Calculations on the point defect Se<sub>O</sub> in Al<sub>5</sub>Y<sub>3</sub>O<sub>12</sub> garnet (with the pure elements as reservoirs) with rev-vdW-DF2 with HSE06 band edges (remark: not checked against measurements) yield a formation energy with Fermi level in mid gap of 7.04 eV and a most stable charge with Fermi level in mid gap of 0.00 e.
With r²SCAN+rVV10, we obtain for the etch step SF4(g) → F (on 1 Ti) + SF3 (on 1 O), with the surface's Ti-O parted (SF4 breaking its S-F bond) on pristine (001) facet of anatase TiO<sub>2</sub> (1.28 nm² cell) (remark: the surface is metastable, as it has a lower form) a zero-point correction to the reaction energy (from the separated reactants to the product) of 0.03 eV.
With HSE06 on r²SCAN geometries, we obtain for a Ga atom (bonded to 4 O; 3.59 Å from the defect) at an O vacancy holding two H (charge 0; as two H on metals; the missing O was bonded to 3 Ga; nearest metals Ga at 1.7 Å, Ga at 1.9 Å, Ga at 2.1 Å, Zn at 2.9 Å and Ga at 3.0 Å) in amorphous Ga-Zn oxide (Ga:Zn = 5:1) (remark: such values missed their lab check; a learned potential made the glass) a quadrupole coupling C_Q of ⁷¹Ga of 24.0 MHz.
Calculations on the N<sub>O</sub>-Si<sub>Ga</sub> complex in monoclinic ZnGaInO<sub>4</sub> (space group P2/m) (with its cations ordered, on the O site with 2 Ga + 2 Zn neighbours at a mean 2.03 Å, net spin 1 μB at charge +1 and 0 μB at charge 0) with HSE06 hybrid DFT yield a transition level above valence band (+1/0) of 1.52 eV and a transition level below conduction band (+1/0) of 1.50 eV.
Calculations on Cu on La's site in hexagonal La2O3 (space group P-3m1) (charge -1, spin 1/2, about Cs symmetry, nucleus: Cu with 4 O at 1.93 to 2.12 Å and 2 La at 3.20 Å, part of the defect and with the most spin) with HSE06 hybrid DFT (remark: transition-metal guests' couplings missed their lab check; much of the isotropic part may be the PAW potential's error; the orbital term is left out, and may be large) yield an isotropic ⁶³Cu hyperfine coupling a of -295 MHz.
With HSE06 hybrid DFT, we obtain for a Hf atom (bonded to 5 O at 1.95 to 2.12 Å; 2.1 Å from the defect's centre; 1.7 Å into the monoclinic HfO2 from the interface) at an O vacancy (charge +2; 3.5 Å into the monoclinic HfO2 from the interface) in a stack of m-HfO<sub>2</sub>(001)/a-SiO<sub>2</sub> heterostructure (remark: one small model of the interface; atoms move off their sites; the defect has rebonded away from its first site) an intrinsic-atomic-orbital (IAO) charge of Hf (ground state) of 1.56 e.
With rev-vdW-DF2, we obtain for the loss of one O atom from adsorbed CCHCHCO to the Ir(100) surface, leaving CCHCHC* and O* (remark: not checked against measurements) a reaction energy (each species adsorbed separately) of 0.09 eV.
Calculations on C migration by the interstitial mechanism in NbSi2 (space group P6222) (in the slowest direction, along [001]) with RPBE + harmonic transition-state theory on rescaled r²SCAN geometries and vibrations (remark: not checked against measurements) yield a log10 of the diffusivity in m²/s (100 °C) of -19.8, a log10 of the diffusivity in m²/s (400 °C) of -13.9, a log10 of the diffusivity in m²/s (800 °C) of -11.1, an activation energy of diffusion (Arrhenius slope at 400 °C) of 1.00 eV and a log10 of the diffusion prefactor D0 in m²/s (400 °C) of -6.4.
Calculations on acid hydrolysis of the Al–As bond in the AlAs cluster model Al(OH)<sub>2</sub>(H<sub>2</sub>O)-AsH<sub>2</sub> by aqueous H<sub>3</sub>O⁺ (3 further explicit waters, etchant at 1 mol/L, hydrolysis) with ωB97M-V/SMD//B3LYP-D4 (remark: this method missed its lab check; includes the metal's uptake of water; the metal may hold too few waters) yield a Gibbs energy of the reactant complex relative to the separated reactants (25 °C) of -12.1 kJ/mol, a Gibbs energy of the transition state relative to the separated reactants (Al-As breaks and H transfer, 25 °C) of 30.4 kJ/mol and a Gibbs energy of the product complex relative to the separated reactants (25 °C) of -81.5 kJ/mol.
Calculations on an added oxygen atom in amorphous ZrB<sub>2</sub> (in one cell, at the highest saddle of the easiest endless path, with nearby atoms B 1.43, Zr 2.06, Zr 2.08 Å away, without zero-point energy) with RPBE on rescaled r²SCAN geometries (remark: not checked against measurements; for H in metallic glasses such barriers are mostly above the measured ones; a learned potential made the glass) yield an activation energy of permeation (per atom, from triplet O2 gas) of -1.22 eV and an activation energy of diffusion of 2.34 eV.
With PW6B95-D3(BJ)//ωB97X-D3(BJ), we obtain for gas-phase WOF<sub>4</sub> + HN(CH<sub>3</sub>)<sub>2</sub> ⟶ WO(N(CH<sub>3</sub>)<sub>2</sub>)F<sub>3</sub> + HF (remark: the same calculation in ωB97M-V missed its lab check on transition metals' reaction enthalpies) a reaction enthalpy at 298 K of 20.8 kJ/mol.
With r2SCAN meta-GGA, we obtain for a Zn atom (bonded to 4 O; 2.63 Å from the defect) at an O vacancy (charge +2; the missing O was bonded to 2 In and 2 Zn; nearest metals Zn at 2.4 Å, In at 2.6 Å, Zn at 2.6 Å, In at 2.7 Å and In at 3.3 Å) in a-InGaZnO (In:Ga:Zn = 5:1:3) (remark: such values missed their lab check; a learned potential made the glass; includes a lasting rearrangement of the glass) a quadrupole coupling C_Q of ⁶⁷Zn of 25.8 MHz and a field-gradient asymmetry η of 0.18.
With r2SCAN meta-GGA, we obtain for an O atom (bonded to 3 In and 1 Ga; 3.32 Å from the defect) at interstitial H (charge -1; as H on metal; nearest metals Ga at 1.7 Å, In at 2.0 Å, Ga at 2.6 Å, In at 3.6 Å and Ga at 3.7 Å) in amorphous InGaO_x (In/Ga = 3/1) (remark: such values missed their lab check; a learned potential made the glass; usually not the lowest form at this charge) a quadrupole coupling C_Q of ¹⁷O of -2.79 MHz and a field-gradient asymmetry η of 0.72.
With ωB97M-V on a saddle from the learned potential OrbMol-v2, we obtain for the abstraction RhH(PF<sub>3</sub>)<sub>4</sub>(g) + OH(g) → Rh(PF<sub>3</sub>)<sub>4</sub>(g) + H<sub>2</sub>O(g) (remark: not checked against measurements; DFT didn't confirm this saddle) a transition-state electronic energy relative to the separated reactants (doublet path) of -3.3 kJ/mol.
With CCSD(T)//ωB97X-D3(BJ), we obtain for the gas-phase proton-transfer reaction SiHCl<sub>2</sub>CH<sub>3</sub> + HCl → SiHCl<sub>3</sub> + CH<sub>4</sub> (remark: the same calculation in ωB97M-V missed its lab check on activation energies) an activation enthalpy at 298 K (from separated reactants, singlet path) of 194.2 kJ/mol.
Calculations on the band of the C-C stretch of CH bonded to two C and Ru (mixed with the bend of CH bonded to two C and Ru; the highest in wavenumber of 4 such; 2 modes per cell) at the reacting site after the step RuCp2 → Ru(C5H5)* + C5H5* on Ru(0001), with a quarter layer of O in hcp hollows (2×2) (1.0 nm² cell) with DFT (PBEsol) (remark: the product may have lower forms) yield a mean length of the stretching bonds of 1.433 Å.